Calculated properties

Within DD-PBE0 on HSE06 geometries, the complex formed by a carbon atom occupying a boron lattice site and a carbon atom occupying a nitrogen lattice site in c-boron nitride (charge +1, spin 1/2, about Cs symmetry, nucleus: B with 3 N at 1.53 to 1.54 Å and 1 C at 1.72 Å, 1.72 Å from the atom with the most spin) is found to have a ¹¹B Fermi contact term A_iso of 4.04 MHz, a dipolar hyperfine coupling T of ¹¹B (A∥ = a_iso + 2T) of 11.6 MHz, an e²qQ/h for ¹¹B of 0.91 MHz and an integrated spin magnetization in the atom's Voronoi volume of 0.097 electrons.